Computed values

1. rhombohedral YGa₃O₆ in R3: SevenNet-l3i5 (machine-learned potential) ΔH_mix relative to Y₂O₃ (R3̄c) and Ga₂O₃ (R3̄c) 38.87 meV per atom
2. rhombohedral YGaO₃ in R3c: DFT-PBEsol (remark: doubtful: it includes the strain energy of another functional's geometry) ΔH_mix relative to Y₂O₃ (R3̄c) and Ga₂O₃ (R3̄c) 4.921 meV per atom